Simulation summary

TaPdAu [Imm2] by DFT (r2SCAN) -> theoretical band gap 0.0 eV
ZrIr5 [Cmmm] by DFT (r2SCAN) -> interband ε2 (0.5 eV) 102, interband ε2 (0.75 eV) 75, interband ε2 (1 eV) 58, interband ε2 (1.25 eV) 48, interband ε2 (1.5 eV) 40, interband ε2 (2 eV) 35
Ba$_2$SiTe$_5$ [Pnma] by r2SCAN+rVV10 -> theoretical least direct gap 0.59 eV, theoretical band gap with spin-orbit coupling 0.32 eV
Re$_2$PuSr$_3$N$_8$ [P$\bar{3}$m1] by DFT (r2SCAN) -> mean Bader charge (Sr) 1.59 e, mean Bader charge (Pu) 2.18 e, mean Bader charge (Re) 2.25 e, mean Bader charge (N) -1.43 e